N2Se3O (space group Cc); rev-vdW-DF2 (remark: doubtful); harmonic mean of the directional hole effective masses 2.275 m_e
K4CuAgSbBi (space group Cm), uniaxial strain ∥ [001]: +1.5%; r²SCAN; harmonic mean of the directional hole effective masses 1.358 m_e; total energy per atom referenced to zero strain 0.364 meV/atom; uniaxial stress (tension positive) 0.258 GPa
GaAl6NAs6 (space group Cm), uniaxial strain ∥ [100]: +2.4%, transverse dimensions constant; r²SCAN; harmonic mean of the directional hole effective masses 0.367 m_e; total energy per atom referenced to zero strain 4.588 meV/atom; uniaxial stress (tension positive) 2.960 GPa
hexagonal BaF2, under an applied pressure of 4 GPa; r²SCAN; harmonic mean of the directional hole effective masses 2.232 m_e; median energy of optical transitions 13.80 eV
KTlZn2P2 (space group P-3m1); PBEsol; harmonic mean of the directional hole effective masses 0.190 m_e
ordered W0.75Mo0.25O3 (space group I4mm), under an applied pressure of 12 GPa; mTASK (remark: doubtful); harmonic mean of the directional hole effective masses 1.486 m_e
CdSc2S4 (space group R-3m); r2SCAN+D3(BJ); harmonic mean of the directional hole effective masses 0.973 m_e
Pb3Mg2Se5 (space group R-3m); r²SCAN; harmonic mean of the directional hole effective masses 0.202 m_e
C17H22B10 (space group P-1), at 0.5 GPa; HSE06+D3 (remark: doubtful); harmonic mean of the directional hole effective masses 4.289 m_e
KYbSe2 (space group P63/mmc); r²SCAN (remark: 4f levels left out); harmonic mean of the directional hole effective masses 0.514 m_e
Al2Te3 (space group I41md); r²SCAN; harmonic mean of the directional hole effective masses 0.454 m_e; Hill-averaged shear modulus GH 13.12 GPa; E_VRH 32.50 GPa; C11 54.17 GPa; C12 10.94 GPa
hexagonal ZnTe (space group P63mc); GLLB-SC; harmonic mean of the directional hole effective masses 0.263 m_e [experimental value: ZnTe (phase not stated): hole mass = 0.6 m_e (directional geometric average mass)]
Bi2CN2O2 (space group P-3m1); r²SCAN; harmonic mean of the directional hole effective masses 0.994 m_e; median energy of optical transitions 5.786 eV
In2Al3As4Sb (space group Imm2), fixed Ga2Al3As4Sb cell; TASK (remark: doubtful); harmonic mean of the directional hole effective masses 0.386 m_e
SrTiV2O8 (space group P-3m1), +2.4% biaxial strain in the (11-20) plane; r²SCAN (remark: doubtful); harmonic mean of the directional hole effective masses 2.090 m_e
C18H12N4 (space group P-1), at 1 GPa; PBEsol+D3 (remark: doubtful); harmonic mean of the directional hole effective masses 0.653 m_e